IrCs₂Cl₄IBr (I4mm, tetragonal) was studied in revTPSS (remark: doubtful: the smearing may have much effect on the result), where its magnetic moment equals 0.12 Bohr magnetons per atom.

Within DFT (PBEsol), Co₂MoTi₃ (P3̄m1, trigonal) (lattice fixed to that of Ti₃MoRh₂) is found to have a magnetic moment of 0.05 Bohr magnetons per atom.

Within HSE06 hybrid DFT, VNbO4 (Cmm2) (spins up-up-down) is found to have a magnetic moment of 0.11 Bohr magnetons per atom.

MnPdPtNi (Pmmm) (on the lattice of MnCoPtNi) was studied in AM05, where its magnetic moment equals 1.03 Bohr magnetons per atom.

Within r2SCAN meta-GGA, Ga₂Co₅Mn (I4/mmm, tetragonal) ((110) biaxial strain, ε = +1%) is found to have a magnetic moment of 1.30 Bohr magnetons per atom.

Fe2Co5Ni5 (C2/m) (+1% biaxial strain in the (010) plane) was studied in DFT (PBEsol), where its magnetic moment equals 1.37 Bohr magnetons per atom.

Within r2SCAN meta-GGA, Mn₄C (Pm3̄m, cubic) (lattice fixed to that of Mn₄N) (remark: doubtful) is found to have a magnetic moment of 2.61 Bohr magnetons per atom.

W₂V₂S₇Te (P3m1, trigonal) (lattice fixed to that of Nb₂W₂S₇Te) was studied in OFR2, where its magnetic moment equals 0.15 Bohr magnetons per atom.

VRe₃S₆Se₂ (P3m1, trigonal) was studied in DFT-LDA, where its magnetic moment equals 0.10 Bohr magnetons per atom.

CrCoSc₂O₆ (R3̄, rhombohedral) was studied in BEEF-vdW, where its magnetic moment equals 0.30 Bohr magnetons per atom.

Within r2SCAN meta-GGA, NiCoFe₂B₄ (Amm2, orthorhombic) (+1% (010) biaxial strain, out-of-plane dimension fixed) is found to have a magnetic moment of 0.24 Bohr magnetons per atom.

Within DFT (PBEsol), RhIrBaO₆ (P3̄1m, trigonal) is found to have a magnetic moment of 0.01 Bohr magnetons per atom.